First-principles data

We ran r2SCAN-D4/SMD//B3LYP-D4 on the aqueous Ge(GeH3)3–H + H2O reaction (Ge–H cleavage, germanium cluster model) (microsolvated by 3 additional waters, in pure water, direct adduct-free channel) (remark: this method missed its lab check) and found that its Gibbs energy of the reactant complex relative to the separated reactants (25 °C) is 18.6 kJ/mol, its Gibbs energy of the transition state relative to the separated reactants (Ge-O forms, Ge-H breaks and 4 H transfers, 25 °C) is 177.2 kJ/mol and its Gibbs energy of the product complex relative to the separated reactants (25 °C) is 16.3 kJ/mol.
We ran ωB97M-V/SMD//B3LYP-D4 on H3PO4-induced splitting of SiF3-OSiH3 (SiO2 model cluster) at its Si–O bond with H3O⁺ as co-reactant under aqueous conditions (3 additional explicit water molecules, 1 M preassociated etchant, associative pathway) (remark: this method missed its lab check) and found that its Gibbs energy of the reactant complex relative to the separated reactants (25 °C) is 23.3 kJ/mol, its Gibbs energy of the first transition state relative to the separated reactants (Si-O forms, 25 °C) is 33.3 kJ/mol, its Gibbs energy of the first intermediate relative to the separated reactants (adduct, 25 °C) is 15.1 kJ/mol, its Gibbs energy of the second transition state relative to the separated reactants (H transfer, 25 °C) is 38.4 kJ/mol, its Gibbs energy of the second intermediate relative to the separated reactants (adduct, 25 °C) is 36.1 kJ/mol and its Gibbs energy of the product complex relative to the separated reactants (25 °C) is 26.1 kJ/mol.
When the scission by aqueous HF2⁻ of the Nb–N bond in a NbO(OH)2-NHNbO(OH)2 cluster modeling the oxidized surface of niobium nitride (microsolvated by 3 extra waters, 1 mol/L etchant, metal binds the entering ligand first) is calculated with ωB97M-V/C-PCM//B3LYP-D4 (remark: this method missed its lab check; includes the metal's uptake of water; the metal may hold too few waters; forms with a further bridge, which can be much lower, were left out), the Gibbs energy of the reactant complex relative to the separated reactants (25 °C) is -69.5 kJ/mol, the Gibbs energy of the first transition state relative to the separated reactants (Nb-F forms, 25 °C) is -19.5 kJ/mol, the Gibbs energy of the first intermediate relative to the separated reactants (with the bond whole and a new group other than water on the metal, 25 °C) is -124.5 kJ/mol, the Gibbs energy of the second transition state relative to the separated reactants (Nb-F forms, 25 °C) is -121.4 kJ/mol, the Gibbs energy of the second intermediate relative to the separated reactants (with the bond whole and a new group other than water on the metal, 25 °C) is -131.6 kJ/mol and the Gibbs energy of the product complex relative to the separated reactants (25 °C) is -137.2 kJ/mol.
We ran ωB97M-V/SMD//B3LYP-D4 on the aqueous cleavage of the Zn-O bond of Zn(OH)(H2O)2-OZn(OH)(H2O)2 (a cluster model of an oxide of In, Ga, Zn or Sn, such as IGZO or ITO) by water (hydrolytic cleavage in neat water with 3 additional explicit waters) (remark: this method missed its lab check; includes the metal's uptake of water; the metal may hold too few waters; forms with a further bridge, which can be much lower, were left out) and found that its Gibbs energy of the reactant complex relative to the separated reactants (25 °C) is -8.4 kJ/mol, its Gibbs energy of the transition state relative to the separated reactants (Zn-O breaks, 25 °C) is 25.1 kJ/mol and its Gibbs energy of the product complex relative to the separated reactants (25 °C) is 3.2 kJ/mol.
We ran LC-ωPBE-D3(BJ)/SMD//B3LYP-D4 on Si–Si scission by H2O(l) at SiF2-Si in a Si(100) cluster model (edge site, H-terminated Si10 cage) (in neat water with 3 additional explicit waters, associative route) (remark: this method missed its lab check) and found that its Gibbs energy of the reactant complex relative to the separated reactants (25 °C) is 28.2 kJ/mol, its Gibbs energy of the first transition state relative to the separated reactants (Si-O forms and H transfer, 25 °C) is 40.1 kJ/mol, its Gibbs energy of the first intermediate relative to the separated reactants (adduct, 25 °C) is 26.4 kJ/mol, its Gibbs energy of the second transition state relative to the separated reactants (Si-Si breaks, 25 °C) is 70.8 kJ/mol, its Gibbs energy of the second intermediate relative to the separated reactants (with the bond broken and a new group on the center, 25 °C) is 63.3 kJ/mol and its Gibbs energy of the third transition state relative to the separated reactants (2 H transfers, 25 °C) is 66.8 kJ/mol.
When the Si–N bond-breaking reaction between NH2O⁻ and a cluster mimicking silicon nitride (Si(NH2)2F-NHSiH3) under aqueous conditions (associative pathway, 3 additional explicit waters, etchant concentration 1 mol/L) is calculated with r2SCAN-D4/SMD//B3LYP-D4 (remark: this method missed its lab check), the Gibbs energy of the reactant complex relative to the separated reactants (25 °C) is 14.2 kJ/mol, the Gibbs energy of the first transition state relative to the separated reactants (Si-O forms, 25 °C) is 43.3 kJ/mol, the Gibbs energy of the first intermediate relative to the separated reactants (adduct, 25 °C) is -16.0 kJ/mol, the Gibbs energy of the second transition state relative to the separated reactants (H transfer, 25 °C) is -7.7 kJ/mol, the Gibbs energy of the second intermediate relative to the separated reactants (adduct, 25 °C) is -20.0 kJ/mol and the Gibbs energy of the third transition state relative to the separated reactants (Si-O forms, 25 °C) is 34.1 kJ/mol.
When the cleavage of the In–N bond by H3PO4 in water for the In(OH)2(H2O)-NH2 cluster model of InN (microsolvated by 3 extra waters, 1 mol/L etchant, metal binds the entering ligand first) is calculated with ωB97M-V/C-PCM//B3LYP-D4 (remark: this method missed its lab check; includes the metal's uptake of water; the metal may hold too few waters), the Gibbs energy of the reactant complex relative to the separated reactants (25 °C) is -34.1 kJ/mol, the Gibbs energy of the first transition state relative to the separated reactants (In-O forms, 25 °C) is -35.9 kJ/mol, the Gibbs energy of the intermediate relative to the separated reactants (with the bond whole and a new group other than water on the metal, 25 °C) is -84.4 kJ/mol, the Gibbs energy of the second transition state relative to the separated reactants (In-N breaks, 25 °C) is -17.5 kJ/mol and the Gibbs energy of the product complex relative to the separated reactants (25 °C) is -59.6 kJ/mol.
We ran ωB97M-V/SMD//B3LYP-D4 on aqueous-phase scission of the indium–nitrogen bond in In(OH)2(H2O)-NHIn(OH)2(H2O) (a molecular model for InN) by the F⁻ ion (microsolvated by 3 extra waters, 1 mol/L etchant, metal binds the entering ligand first) (remark: this method missed its lab check; includes the metal's uptake of water; the metal may hold too few waters; forms with a further bridge, which can be much lower, were left out) and found that its Gibbs energy of the reactant complex relative to the separated reactants (25 °C) is -9.2 kJ/mol, its Gibbs energy of the first transition state relative to the separated reactants (In-F forms, 25 °C) is 13.0 kJ/mol, its Gibbs energy of the intermediate relative to the separated reactants (with the bond whole and a new group other than water on the metal, 25 °C) is -33.2 kJ/mol, its Gibbs energy of the second transition state relative to the separated reactants (In-N breaks, 25 °C) is 38.1 kJ/mol and its Gibbs energy of the product complex relative to the separated reactants (25 °C) is -7.2 kJ/mol.
We ran ωB97M-V/SMD//B3LYP-D4 on Ge–H bond cleavage by H2O in the GeH2(SiH3)–H cluster model of SiGe in aqueous solution (microsolvated by 3 additional waters, in pure water, direct adduct-free channel) (remark: this method missed its lab check) and found that its Gibbs energy of the reactant complex relative to the separated reactants (25 °C) is 22.2 kJ/mol, its Gibbs energy of the transition state relative to the separated reactants (Ge-O forms, Ge-H breaks and 4 H transfers, 25 °C) is 188.9 kJ/mol and its Gibbs energy of the product complex relative to the separated reactants (25 °C) is 23.9 kJ/mol.
We ran ωB97M-V/SMD//B3LYP-D4 on the aqueous cleavage of the Ge-H bond of GeH(GeH3)2-H (a cluster model of germanium) by water (helped by HF) (3 further explicit waters, etchant at 1 mol/L, direct path with no adduct) (remark: this method missed its lab check) and found that its Gibbs energy of the reactant complex relative to the separated reactants (25 °C) is 25.6 kJ/mol, its Gibbs energy of the transition state relative to the separated reactants (Ge-O forms, Ge-H breaks and H transfer, 25 °C) is 152.4 kJ/mol and its Gibbs energy of the product complex relative to the separated reactants (25 °C) is 21.4 kJ/mol.
When the aqueous cleavage of the Zr-O bond of Zr(OH)3-OZr(OH)3 (a cluster model of ZrO2) by HF (3 further explicit waters, etchant at 1 mol/L, a path on which the metal first binds the new group) is calculated with ωB97M-V/SMD//B3LYP-D4 (remark: this method missed its lab check; includes the metal's uptake of water; the metal may hold too few waters; forms with a further bridge, which can be much lower, were left out), the Gibbs energy of the reactant complex relative to the separated reactants (25 °C) is -71.3 kJ/mol, the Gibbs energy of the first transition state relative to the separated reactants (Zr-F forms, 25 °C) is -56.0 kJ/mol, the Gibbs energy of the intermediate relative to the separated reactants (with the bond whole and a new group other than water on the metal, 25 °C) is -127.6 kJ/mol, the Gibbs energy of the second transition state relative to the separated reactants (Zr-O breaks, 25 °C) is -72.5 kJ/mol and the Gibbs energy of the product complex relative to the separated reactants (25 °C) is -91.5 kJ/mol.
We ran r2SCAN-D4/SMD//B3LYP-D4 on the cleavage of the Si–Si bond in the Si cluster model Si(SiH3)2(OH)-SiH3 by NH3 in water (microsolvated by 3 additional H2O, c(etchant) = 1 mol/L, direct path without an adduct) (remark: this method missed its lab check) and found that its Gibbs energy of the reactant complex relative to the separated reactants (25 °C) is 7.0 kJ/mol, its Gibbs energy of the first transition state relative to the separated reactants (Si-N forms and Si-Si breaks, 25 °C) is 123.0 kJ/mol, its Gibbs energy of the intermediate relative to the separated reactants (with the bond broken and a new group on the center, 25 °C) is 106.6 kJ/mol, its Gibbs energy of the second transition state relative to the separated reactants (H transfer, 25 °C) is 98.5 kJ/mol and its Gibbs energy of the product complex relative to the separated reactants (25 °C) is -22.8 kJ/mol.
We ran PBE0-D3(BJ)/SMD//B3LYP-D4 on the aqueous cleavage of the Si-O bond of Si(CH3)3-OSiH3 (a cluster model of a low-k organosilicate) by HF with acetic acid (direct mechanism with no adduct intermediate, 3 additional explicit waters, preformed etchant complex at 1 mol/L) (remark: this method missed its lab check) and found that its Gibbs energy of the reactant complex relative to the separated reactants (25 °C) is 23.5 kJ/mol, its Gibbs energy of the transition state relative to the separated reactants (Si-F forms, Si-O breaks and 2 H transfers, 25 °C) is 98.0 kJ/mol and its Gibbs energy of the product complex relative to the separated reactants (25 °C) is 16.0 kJ/mol.
We ran ωB97M-V/SMD//B3LYP-D4 on the oxidation of the germanium model compound GeHF2–GeH3 at its Ge–Ge bond by the HO2⁻ anion in water (microsolvated by 3 additional H2O, c(etchant) = 1 mol/L, oxidation in multiple steps) (remark: this method missed its lab check) and found that its Gibbs energy of the reactant complex relative to the separated reactants (25 °C) is 20.5 kJ/mol, its Gibbs energy of the intermediate relative to the separated reactants (adduct, 25 °C) is -29.6 kJ/mol and its Gibbs energy of the product complex relative to the separated reactants (25 °C) is -426.0 kJ/mol.
We ran r2SCAN-D4/SMD//B3LYP-D4 on Y–O bond cleavage in Y(OH)2(H2O)-OY(OH)2(H2O) (a cluster model of Y2O3) by OH⁻ in aqueous solution (extra explicit H2O: 3, etchant: 1 mol/L, reaction type: hydrolysis) (remark: this method missed its lab check; includes the metal's uptake of water; the metal may hold too few waters; forms with a further bridge, which can be much lower, were left out) and found that its Gibbs energy of the reactant complex relative to the separated reactants (25 °C) is -76.7 kJ/mol, its Gibbs energy of the transition state relative to the separated reactants (Y-O breaks, 25 °C) is -46.0 kJ/mol and its Gibbs energy of the product complex relative to the separated reactants (25 °C) is -50.4 kJ/mol.
We ran r2SCAN-D4/SMD//B3LYP-D4 on the Si-H cleavage reaction between the F⁻ anion and silicon in aqueous media (cluster model: Si(SiH3)F2-H) (associative pathway, 3 additional explicit waters, etchant concentration 1 mol/L) (remark: this method missed its lab check) and found that its Gibbs energy of the reactant complex relative to the separated reactants (25 °C) is 35.4 kJ/mol, its Gibbs energy of the first transition state relative to the separated reactants (Si-F forms and Si-O forms, 25 °C) is 72.5 kJ/mol, its Gibbs energy of the intermediate relative to the separated reactants (adduct, 25 °C) is 11.4 kJ/mol, its Gibbs energy of the second transition state relative to the separated reactants (Si-H breaks and 3 H transfers, 25 °C) is 48.6 kJ/mol and its Gibbs energy of the product complex relative to the separated reactants (25 °C) is -111.0 kJ/mol.
We ran DLPNO-CCSD(T)/CBS//B3LYP-D4 plus ωB97M-V/SMD solvation on Si–H bond oxidation in Si(OH)2F-H by aqueous H2O2 (microsolvated by 3 additional H2O, c(etchant) = 1 mol/L, oxidation in multiple steps) (remark: this method missed its lab check) and found that its Gibbs energy of the reactant complex relative to the separated reactants (25 °C) is 20.5 kJ/mol, its Gibbs energy of the first transition state relative to the separated reactants (Si-O forms and 2 H transfers, 25 °C) is 76.4 kJ/mol, its Gibbs energy of the intermediate relative to the separated reactants (adduct, 25 °C) is 61.1 kJ/mol, its Gibbs energy of the second transition state relative to the separated reactants (H-O forms, Si-H breaks, O-O breaks and 2 H transfers, 25 °C) is 108.6 kJ/mol and its Gibbs energy of the product complex relative to the separated reactants (25 °C) is -441.9 kJ/mol.
When the aqueous cleavage of the Ge-Si bond of GeF3-SiH3 (a cluster model of SiGe) by OH⁻ (3 further explicit waters, etchant at 1 mol/L, associative path) is calculated with r2SCAN-D4/SMD//B3LYP-D4 (remark: this method missed its lab check), the Gibbs energy of the reactant complex relative to the separated reactants (25 °C) is 31.4 kJ/mol, the Gibbs energy of the intermediate relative to the separated reactants (adduct, 25 °C) is -71.9 kJ/mol, the Gibbs energy of the second transition state relative to the separated reactants (Ge-O forms, Ge-Si breaks and H transfer, 25 °C) is 68.9 kJ/mol and the Gibbs energy of the product complex relative to the separated reactants (25 °C) is -96.7 kJ/mol.
We ran PBE0-D3(BJ)/SMD//B3LYP-D4 on the aqueous cleavage of the Si-O bond of Si(OH)3-OH by water (helped by H3PO4) (associative pathway, 3 additional explicit waters, etchant concentration 1 mol/L) (remark: this method missed its lab check) and found that its Gibbs energy of the reactant complex relative to the separated reactants (25 °C) is 16.3 kJ/mol, its Gibbs energy of the first intermediate relative to the separated reactants (adduct, 25 °C) is 75.7 kJ/mol, its Gibbs energy of the second intermediate relative to the separated reactants (adduct, 25 °C) is 65.9 kJ/mol and its Gibbs energy of the product complex relative to the separated reactants (25 °C) is 12.0 kJ/mol.
When the aqueous cleavage of the Si-O bond of SiF3-OAs(OH)2 (a cluster model of arsenic-doped oxide) by HF with H3O⁺ (3 further explicit waters, etchant at 1 mol/L, its parts already together, associative path) is calculated with PBE0-D3(BJ)/SMD//B3LYP-D4 (remark: this method missed its lab check), the Gibbs energy of the reactant complex relative to the separated reactants (25 °C) is 18.3 kJ/mol, the Gibbs energy of the first transition state relative to the separated reactants (Si-F forms and H transfer, 25 °C) is 32.9 kJ/mol, the Gibbs energy of the first intermediate relative to the separated reactants (adduct, 25 °C) is 8.8 kJ/mol, the Gibbs energy of the second transition state relative to the separated reactants (2 H transfers, 25 °C) is 20.0 kJ/mol, the Gibbs energy of the second intermediate relative to the separated reactants (adduct, 25 °C) is 18.7 kJ/mol and the Gibbs energy of the third transition state relative to the separated reactants (Si-O forms, 25 °C) is 33.3 kJ/mol.
When the Si-O bond-breaking step in wet etching of Sn silicate by aqueous HF2⁻ (cluster model Si(OH)3-OSn(OH)3) (associative pathway, 3 additional explicit waters, etchant concentration 1 mol/L) is calculated with r2SCAN-D4/SMD//B3LYP-D4 (remark: this method missed its lab check; includes the metal's uptake of water; the metal may hold too few waters; forms with a further bridge, which can be much lower, were left out), the Gibbs energy of the reactant complex relative to the separated reactants (25 °C) is -64.2 kJ/mol, the Gibbs energy of the first transition state relative to the separated reactants (Si-F forms, 25 °C) is -16.6 kJ/mol, the Gibbs energy of the first intermediate relative to the separated reactants (adduct, 25 °C) is -31.5 kJ/mol, the Gibbs energy of the second intermediate relative to the separated reactants (adduct, 25 °C) is -36.0 kJ/mol, the Gibbs energy of the third transition state relative to the separated reactants (3 H transfers, 25 °C) is -24.1 kJ/mol and the Gibbs energy of the third intermediate relative to the separated reactants (adduct, 25 °C) is -50.3 kJ/mol.
When the In–O bond-breaking reaction in the etching of In2O3 by aqueous HF2⁻ with NH4⁺, modeled by the In(OH)2(H2O)-OIn(OH)2(H2O) cluster (3 more waters included explicitly, 1 mol dm⁻³ etchant with its components already associated, metal first takes up the new ligand) is calculated with ωB97M-V/SMD//B3LYP-D4 (remark: this method missed its lab check; includes the metal's uptake of water; the metal may hold too few waters; forms with a further bridge, which can be much lower, were left out), the Gibbs energy of the reactant complex relative to the separated reactants (25 °C) is -58.7 kJ/mol, the Gibbs energy of the first transition state relative to the separated reactants (In-F forms, 25 °C) is -53.2 kJ/mol, the Gibbs energy of the intermediate relative to the separated reactants (with the bond whole and a new group other than water on the metal, 25 °C) is -78.1 kJ/mol and the Gibbs energy of the product complex relative to the separated reactants (25 °C) is -30.4 kJ/mol.
When OH⁻-induced Ge–O bond breaking in the oxidized-SiGe model compound Ge(OH)3-OSiH3 in water (associative pathway, 3 additional explicit waters, etchant concentration 1 mol/L) is calculated with LC-ωPBE-D3(BJ)/SMD//B3LYP-D4 (remark: this method missed its lab check), the Gibbs energy of the reactant complex relative to the separated reactants (25 °C) is 1.2 kJ/mol, the Gibbs energy of the first transition state relative to the separated reactants (Ge-O forms and H transfer, 25 °C) is 30.4 kJ/mol, the Gibbs energy of the intermediate relative to the separated reactants (adduct, 25 °C) is -16.6 kJ/mol, the Gibbs energy of the second transition state relative to the separated reactants (Ge-O breaks, 25 °C) is 10.6 kJ/mol and the Gibbs energy of the product complex relative to the separated reactants (25 °C) is -9.3 kJ/mol.
When Si–O bond cleavage in Si(OH)F2-OSiH3 (a cluster model of SiO2) by NH2O⁻ in aqueous solution (associative pathway, 3 additional explicit waters, etchant concentration 1 mol/L) is calculated with PBE0-D3(BJ)/SMD//B3LYP-D4 (remark: this method missed its lab check), the Gibbs energy of the reactant complex relative to the separated reactants (25 °C) is -42.6 kJ/mol, the Gibbs energy of the first transition state relative to the separated reactants (Si-O forms and 2 H transfers, 25 °C) is -4.3 kJ/mol, the Gibbs energy of the first intermediate relative to the separated reactants (adduct, 25 °C) is -55.7 kJ/mol, the Gibbs energy of the second transition state relative to the separated reactants (Si-O forms, 25 °C) is -8.6 kJ/mol, the Gibbs energy of the second intermediate relative to the separated reactants (adduct, 25 °C) is -21.8 kJ/mol and the Gibbs energy of the third transition state relative to the separated reactants (Si-O breaks, 25 °C) is 14.3 kJ/mol.